Simulation summary

Calculations on wurtzite-stannite Cu$_{2}$CdSiSe$_{4}$ with Boltzmann equation in the hybrid HSE06 yield a proportion of lattice thermal conductivity due to interband phonon tunnelling at 300 K (Boltzmann transport, HSE06) of 4.25 %, a lattice thermal conductivity anisotropy ratio κ$_{max}$/κ$_{min}$ at 300 K (BTE, HSE06) of 1.43, a κ$_{L}$ along the lowest-κ direction at 300 K (HSE06, BTE) of 2.30 W m-1 K-1, a mean frequency-normalised phonon linewidth at 300 K from HSE06 Boltzmann transport of 3.66 % and a directionally averaged HSE06 κ$_{L}$ at 300 K of 2.9 W m-1 K-1.
With r2SCAN+rVV10, we obtain for Mg$_{2}$CdZn$_{2}$Se$_{5}$ (Imm2, no. 44) a lattice thermal conductivity along the most conductive direction at 300 K (BTE, r2SCAN) of 7.97 W m-1 K-1.
Calculations on KAg$_{3}$S$_{2}$ (Fd$\bar{3}$m, no. 227) with r2SCAN+rVV10 yield a volume of 22.5 Å3/atom.
With r²SCAN, we obtain for a (20$\bar{1}$) slab of Pr$_{2}$Ni (C2/m, no. 12) a WF of 3.10 eV.
Calculations on TiW5 (Cmmm) with r²SCAN yield an enthalpy of formation of -0.04 eV per atom.
With r2SCAN+rVV10, we obtain for WC-type HfS (P-6m2) a B$_{0}$ of 164 GPa.
Calculations on A15 Mo$_{3}$Ga with r²SCAN yield a r2SCAN electron-phonon resistivity at 300 K in the lowest-resistivity direction, including any SOC correction of 25.57 μΩ cm.
Calculations on Ag$_{2}$MgGeS$_{4}$ (Pc, no. 7) with r²SCAN yield a modulus of elasticity in shear of 16 GPa and an E of 45 GPa.
Calculations on Hf$_{4}$N$_{3}$ (R$\bar{3}$m, no. 166) with r²SCAN yield a phonon-limited resistivity at 300 K along the most conductive direction (r2SCAN) of 27.35 μΩ cm.
Calculations on beta-HfMo2O8 (C2/c) with r²SCAN yield a lattice thermal conductivity along the most conductive direction at 300 K (BTE, r2SCAN) of 3.01 W m-1 K-1.
With r²SCAN, we obtain for Al4C2SeS (P3m1) a calculated bandgap energy of 2.90 eV.
Calculations on MgCd$_{2}$Te$_{3}$ (Cc, no. 9) with r2SCAN+rVV10 yield a lattice thermal conductivity along the most conductive direction at 300 K (BTE, r2SCAN) of 3.66 W m-1 K-1.
Calculations on GeSi$_{2}$S$_{6}$ (C2/c, no. 15) with r2SCAN+rVV10 yield a B$_{0}$ of 32 GPa.
With r2SCAN+rVV10, we obtain for a (103) slab of CdIn$_{2}$SnAs$_{4}$ (I$\bar{4}$2m, no. 121) a surface energy per unit area of 0.74 J m-2.
With r2SCAN+U, we obtain for LaCu$_{3}$Cr$_{4}$O$_{12}$ (Im$\bar{3}$, no. 204) an E of 312 GPa.
With strained cells' stresses (r2SCAN+rVV10), we obtain for AgIn$_{5}$Te$_{8}$ (P$\bar{4}$2m, no. 111) an AMSET input longitudinal modulus of 49 GPa.
Calculations on Nb2BN (Cmcm) with phonons alone in r2SCAN, at 300 K yield an electron MFP at 300 K from r²SCAN of 8.0 nm.
With r2SCAN, from the Fermi surface, we obtain for ThSi2-type BaGe$_{2}$ (I4$_{1}$/amd, no. 141) a ⟨ω$_{p}$⟩ of 2.73 eV.
With r²SCAN, we obtain for Mg2WPt9 (P4/mmm) an enthalpy of formation of -0.53 eV per atom.
With r²SCAN, we obtain for a (01$\bar{1}$1) slab of VFe$_{4}$Co (P3m1, no. 156) a surface energy per unit area of 2.78 J m-2.
Calculations on MnCoB$_{3}$ (Cmcm, no. 63) with GGA-PBEsol yield a max. current spin polarization P$_{max}$ over all directions (e–ph scattering only) of 0.00 %, a magnitude of the mean spin polarization P of the phonon-limited conductivity of 0.00 % and a ρ$_{ph}$(300 K) along the most conductive axis of 48.09 μΩ cm.
Calculations on Zn$_{2}$PN$_{3}$ (Cmc2$_{1}$, no. 36) with r²SCAN yield an enthalpy of formation of -0.55 eV per atom.
Calculations on Hf$_{2}$ZrN (P6$_{3}$/mmc, no. 194) with GGA-PBEsol yield an electron-phonon-coupling-weighted log-average phonon energy of 6.3 meV, a clean-limit London penetration depth of 101 nm, a clean-limit coherence length of 5 nm, a Fermi-surface variation of the superconducting energy gap Δ of 75 % and a product λ⟨ω²⟩ of EPC constant and mean square phonon frequency of 419 meV².
Calculations on LiP (P2$_{1}$/c, no. 14) with G₀W₀@r2SCAN yield an electron energy at the onset of rapid impact ionization from G0W0 of 4.74 eV, a calculated G0W0 band gap used for the impact ionization rates of 1.71 eV, an onset energy of fast impact ionization for holes (G0W0) of 4.3 eV and a G0W0 quasiparticle lifetime of electrons 15 eV above the conduction band minimum of 0.44 fs.
Calculations on spinel MgSc$_{2}$Se$_{4}$ (Fd$\bar{3}$m, no. 227) with r2SCAN+rVV10 yield a r2SCAN phonon thermal conductivity in the a direction at 300 K from Boltzmann transport theory of 7.11 W m-1 K-1, a phonon thermal conductivity along b at 300 K from r²SCAN Boltzmann transport calculations of 7.11 W m-1 K-1, a κ$_{ph}$ ∥ c (300 K, BTE, r2SCAN) of 7.11 W m-1 K-1, a phonon MFP at 50% of cumulative κ$_{L}$ at 300 K from the Boltzmann transport equation with r2SCAN of 121.4 nm, a κ$_{L}$ (avg., isotopically pure, 300 K, r2SCAN-BTE) of 7.24 W m-1 K-1 and a 4-phonon to total scattering rate ratio for heat-carrying modes (phonon BTE, r2SCAN, 300 K) of 8.0 %.
With r2SCAN with the coupling to phonons, we obtain for Sc3GeSe2 (Immm) a Sommerfeld constant from r2SCAN with any spin-orbit coupling correction included of 5.43 mJ/(mol K²).
Calculations on ZrP$_{2}$ (Pnma, no. 62) with r2SCAN, from the Fermi surface yield a ⟨ω$_{p}$⟩ of 2.25 eV.
With r²SCAN, we obtain for a (010) slab of Ga$_{3}$AlN$_{4}$ (Pm, no. 6) a surface energy per unit area of 2.15 J m-2.
With r2SCAN+rVV10, we obtain for AlTi$_{4}$N$_{3}$ (P6$_{3}$/mmc, no. 194) an enthalpy of formation of -1.70 eV per atom.
Calculations on HfZrTi$_{2}$As$_{2}$ (I4mm, no. 107) with r2SCAN, from the optical spectrum yield a free-carrier plasma energy of 3.68 eV.
Calculations on orthorhombic Sr$_{2}$Ge with G₀W₀@r2SCAN yield an electron complexity factor (G0W0) of 1.4, an assured electron complexity factor (G0W0) of 1.4 and an assured G0W0 electron DOS effective mass of 0.37 m0.
With r²SCAN, we obtain for Sn$_{2}$Te$_{5}$ (R$\bar{3}$m, no. 166) a volume of 32.1 Å3/atom.